Within hybrid DFT (HSE06), Ca2ZnO3 (P21/m) is found to have a calculated minimum direct energy gap of 4.864 eV and a hole eff. mass (directional harmonic avg.) of 1.031 mₑ.
Within DFT-LDA, SnIn2Te5 (P1, No. 1) is found to have a calculated minimum direct energy gap of 0.663 eV.
hexagonal diamond Si (P63/mmc) (+1.5% biaxial strain in the (0001) plane) was studied in TPSS, where its calculated minimum direct energy gap equals 0.976 eV. As measured, unstrained Si (Fd-3m) has a smallest direct gap of 3.4 eV (300 K).
ordered AlP0.25As0.75 (Pmm2, No. 25) (ε_[001] = -4.5%, uniaxial) was studied in hybrid DFT (HSE06), where its calculated minimum direct energy gap equals 1.725 eV.
Ta2K3PO9 (P-3m1, No. 164) was studied in GW (G0W0 from HSE06), where its calculated minimum direct energy gap equals 4.525 eV.
Within r2SCAN0, AlS (Pnnm) is found to have a calculated minimum direct energy gap of 3.484 eV.
Within DFT (PBEsol), Al2GaP2Sb (I-4m2, No. 119) (under 2 GPa pressure) is found to have a calculated minimum direct energy gap of 0.962 eV.
ordered Zn0.25Mg0.75S0.75Se0.25 (R3m, No. 160) was studied in hybrid DFT (HSE06), where its calculated minimum direct energy gap equals 3.309 eV.
SAt (P-1, No. 2) (in the unit cell of SeAt) was studied in HISS+SOC, where its calculated minimum direct energy gap equals 1.935 eV.
Within DD-PBE0, ZnBeTe2 (R3m, No. 160) (+4.5% isotropic strain within the (0001) plane) is found to have a calculated minimum direct energy gap of 2.215 eV.
ZrTlLiF6 (P312, No. 149) (-3% isotropic strain within the (0001) plane) was studied in BEEF-vdW, where its calculated minimum direct energy gap equals 5.661 eV.
Within DFT (PBEsol), CrGe2 (P6222) (on the lattice of CrSi2) is found to have a calculated minimum direct energy gap of 0.416 eV.
Within MS1, K2RbH2F (I4/mmm, No. 139) (+0.75% isotropic strain within the (001) plane) is found to have a calculated minimum direct energy gap of 4.539 eV.
Within HSE06+D3(BJ), AuNO2F6 (P2/m) (at 2 GPa) is found to have a calculated minimum direct energy gap of 4.341 eV.
HgB2C8N8 (P-3m1) (-3% biaxial strain in the (0001) plane) was studied in PBEsol0, where its calculated minimum direct energy gap equals 7.071 eV.
SrIn2PbCl6 (R3) was studied in hybrid DFT (HSE06), where its calculated minimum direct energy gap equals 4.135 eV.